Sn2GeGa (Cm)
functional: MS2
remark: doubtful: it includes the strain energy of another functional's geometry
formation energy: 0.04 eV per atom